* InGaZnO₄ (amorphous, quench rate = 3 K/ps), O atom (bonded to 2 In, 1 Ga and 1 Zn; 3.72 Å from the defect) at interstitial H (charge -1; as H on metal; nearest metals Zn at 1.6 Å, Zn at 1.8 Å, Ga at 3.0 Å, Zn at 3.4 Å and Zn at 3.4 Å): LAK on r2SCAN geometries (remark: such values missed their lab check; a learned potential made the glass; usually not the lowest form at this charge; includes a lasting rearrangement of the glass; the sign means little, as η is near 1) ¹⁷O quadrupolar coupling constant C_Q 2.92 MHz